First-principles data

| formula | system | method | remark | result |
|---|---|---|---|---|
| a-InGaZnO₄ at a low density of 4.75 g/cm³ | In atom (bonded to 6 O at 2.09 to 2.41 Å), quenched, defect-free, sample ID 6 | r²SCAN with semicore states | such values missed their lab check, which had only other elements; a learned potential made the glass | quadrupole coupling C_Q of ¹¹⁵In 248 MHz |
| amorphous In-Ga-Zn oxide (In:Ga:Zn = 4:2:3) | In atom (bonded to 6 O; 2.70 Å from the defect) at interstitial H (charge +1; as a hydroxyl; nearest metals Zn at 2.2 Å, Zn at 2.6 Å, In at 2.6 Å, In at 2.7 Å and In at 2.8 Å) | r²SCAN | such values missed their lab check, which had only other elements; a learned potential made the glass | quadrupole coupling C_Q of ¹¹⁵In -137 MHz; field-gradient asymmetry η 0.80 |
| a-InGaZnO (In:Ga:Zn = 10:1:1) | In atom (bonded to 5 O; 3.79 Å from the defect) at an O vacancy holding one H (charge -1; as H on metal; the missing O was bonded to 4 In; nearest metals In at 1.7 Å, In at 1.9 Å, In at 2.2 Å, In at 3.1 Å and In at 3.7 Å) | r²SCAN | such values missed their lab check, which had only other elements; a learned potential made the glass; it may ionize in a larger cell; metals trap two of the electrons, and in HSE06 such forms are almost never as stable as charge +1 | quadrupole coupling C_Q of ¹¹⁵In 188 MHz; field-gradient asymmetry η 0.60 |
| amorphous In-Ga oxide (In:Ga = 1:1) | In atom (bonded to 5 O at 2.04 to 2.16 Å) (the higher in coupling of 2 such), defect-free, quenched sample 4 | r²SCAN with semicore states | such values missed their lab check, which had only other elements; a learned potential made the glass | quadrupole coupling C_Q of ¹¹⁵In 205 MHz |
| a-InGaZnO (In:Ga:Zn = 4:1:1) | In atom (bonded to 6 O; to 5 O without the defect; 3.32 Å from the defect) at interstitial H (charge +1; as a hydroxyl; nearest metals Zn at 2.3 Å, In at 2.6 Å, Ga at 2.7 Å, In at 2.7 Å and In at 2.9 Å) | LAK on r²SCAN geometries | such values missed their lab check, which had only other elements; a learned potential made the glass; includes a lasting rearrangement of the glass | quadrupole coupling C_Q of ¹¹⁵In 260 MHz |
| In₂O₃ in the amorphous state | In atom (bonded to 6 O; 2.54 Å from the defect) at interstitial H (charge -1; as H on metal; nearest metals In at 1.8 Å, In at 2.3 Å, In at 2.5 Å, In at 2.5 Å and In at 3.2 Å) | r²SCAN | such values missed their lab check, which had only other elements; a learned potential made the glass; usually not the lowest form at this charge | quadrupole coupling C_Q of ¹¹⁵In 201 MHz; field-gradient asymmetry η 0.18 |
| amorphous In-Zn-O with In:Zn = 1:3 | In atom (bonded to 5 O; 3.82 Å from the defect) at an O vacancy (charge +2; the missing O was bonded to 2 In and 2 Zn; nearest metals In at 2.1 Å, Zn at 2.6 Å, Zn at 2.6 Å, In at 2.7 Å and Zn at 3.2 Å) | LAK on r²SCAN geometries | such values missed their lab check, which had only other elements; a learned potential made the glass; includes a lasting rearrangement of the glass | quadrupole coupling C_Q of ¹¹⁵In 256 MHz |
| amorphous In-Ga oxide (In:Ga = 3:1) | In atom (bonded to 6 O; 3.45 Å from the defect) at interstitial H (charge +1; as a hydroxyl; nearest metals In at 2.4 Å, Ga at 2.6 Å, In at 2.7 Å, In at 2.9 Å and Ga at 3.2 Å) | HSE06 on r²SCAN geometries | such values missed their lab check, which had only other elements; a learned potential made the glass | quadrupole coupling C_Q of ¹¹⁵In 165 MHz |
| amorphous In-Ga-O with In:Ga = 2:1 | In atom (bonded to 5 O at 2.03 to 2.19 Å), quenched, defect-free, sample ID 2 | HSE06 on r²SCAN geometries | such values missed their lab check, which had only other elements; a learned potential made the glass | quadrupole coupling C_Q of ¹¹⁵In 167 MHz |
| amorphous In-Zn oxide (In:Zn = 1:5) | In atom (bonded to 6 O at 2.09 to 2.25 Å), defect-free, quenched sample 1 | HSE06 on r²SCAN geometries | such values missed their lab check, which had only other elements; a learned potential made the glass | quadrupole coupling C_Q of ¹¹⁵In -87 MHz |
| amorphous In-Ga-Zn oxide (In:Ga:Zn = 1:3:6) | In atom (bonded to 5 O; 3.66 Å from the defect) at an O vacancy (charge 0; the missing O was bonded to 1 Ga and 2 Zn; nearest metals Zn at 1.6 Å, Ga at 1.6 Å, Zn at 2.2 Å, Zn at 2.6 Å and Ga at 3.3 Å) | LAK on r²SCAN geometries | such values missed their lab check, which had only other elements; a learned potential made the glass; the sign means little, as η is near 1 | quadrupole coupling C_Q of ¹¹⁵In 151 MHz |
| a-InGaZnO (In:Ga:Zn = 3:1:1) | In atom (bonded to 6 O at 2.12 to 2.32 Å), quenched, defect-free, sample ID 2 | HSE06 on r²SCAN geometries | such values missed their lab check, which had only other elements; a learned potential made the glass | quadrupole coupling C_Q of ¹¹⁵In -211 MHz |
| amorphous In-Zn-O with In:Zn = 5:1 | In atom (with a share of the trapped electrons; neighbours O at 2.10, 2.13, 2.17 and 2.28 Å; nearest metal In at 2.83 Å; 4.34 Å from the defect) at interstitial H (charge -1; as a hydroxyl; nearest metals In at 2.4 Å, In at 2.7 Å, In at 2.7 Å, In at 2.7 Å and In at 2.8 Å) | LAK on r²SCAN geometries | such values missed their lab check, which had only other elements; a learned potential made the glass; it may ionize in a larger cell; metals trap two of the electrons, and in HSE06 such forms are almost never as stable as charge +1 | quadrupole coupling C_Q of ¹¹⁵In 277 MHz; field-gradient asymmetry η 0.62 |
| amorphous In-Zn-O with In:Zn = 2:1 | In atom (bonded to 6 O at 2.11 to 2.40 Å), quenched, defect-free, sample ID 2 | HSE06 on r²SCAN geometries | such values missed their lab check, which had only other elements; a learned potential made the glass | quadrupole coupling C_Q of ¹¹⁵In -195 MHz |
| a-InGaZnO (In:Ga:Zn = 2:1:1) | In atom (bonded to 4 O; to 6 O without the defect; 3.35 Å from the defect) at interstitial H (charge -1; as a hydroxyl; nearest metals Zn at 2.5 Å, Zn at 2.6 Å, In at 2.6 Å, In at 2.8 Å and Ga at 2.8 Å) | r²SCAN | such values missed their lab check, which had only other elements; a learned potential made the glass; metals trap two of the electrons, and in HSE06 such forms are almost never as stable as charge +1; includes a lasting rearrangement of the glass | quadrupole coupling C_Q of ¹¹⁵In -143 MHz; field-gradient asymmetry η 0.55 |
| a-InGaZnO (In:Ga:Zn = 5:1:3) | In atom (bonded to 5 O; 2.81 Å from the defect) at interstitial H (charge -1; as H on metal; nearest metals In at 1.9 Å, In at 1.9 Å, In at 2.5 Å, In at 2.8 Å and Zn at 3.3 Å) | LAK on r²SCAN geometries | such values missed their lab check, which had only other elements; a learned potential made the glass; usually not the lowest form at this charge; the sign means little, as η is near 1 | quadrupole coupling C_Q of ¹¹⁵In -142 MHz |